DFT results

B1 Ga1 Ti1 (space group P-6m2)
functional: DFT-HSE06
electronic density of states near the Fermi level (within about 0.4 eV): 0.156 states/eV per atom